DFT results

solid Fe(C14H14O) (C14H14O has SMILES CC(CC([O-])=C1C=CC=C1)c1cc[cH-]c1), molecular crystal, space group P212121, 4 formula units per primitive cell by rev-vdW-DF2 (remark: this method missed its lab check on differences between like compounds; probably too high, as the crystal has no thermal expansion or disorder) → S_gas − S_solid at 298 K and 1 bar 215 J/(mol K)
solid In(tBu)3, molecular crystal, space group P21/c, 4 formula units per primitive cell by rev-vdW-DF2 (remark: this method missed its lab check on differences between like compounds; probably too high, as the crystal has no thermal expansion or disorder; a very soft mode may overstate the entropy and pressure) → S_gas − S_solid at 298 K and 1 bar 230 J/(mol K)
sublimation Ga2(C6H14NO)2(Me)4(s) → Ga2(C6H14NO)2(Me)4(g) (C6H14NO has SMILES CC(C)N([O-])C(C)C), molecular crystal, space group P-1, 1 formula unit per primitive cell, hypothetical packing copied from the Al analogue by rev-vdW-DF2 (remark: this method missed its lab check on differences between like compounds; probably too high, as the crystal has no thermal expansion or disorder) → S_gas − S_solid at 298 K and 1 bar 244 J/(mol K)
the sublimation 1/2 V2(OiPr)8(s) → VC12H28O4(g), molecular crystal, space group P-1, 1 formula unit per primitive cell by rev-vdW-DF2 (remark: this method missed its lab check on differences between like compounds; probably too high, as the crystal has no thermal expansion or disorder) → S_gas − S_solid at 298 K and 1 bar 307 J/(mol K)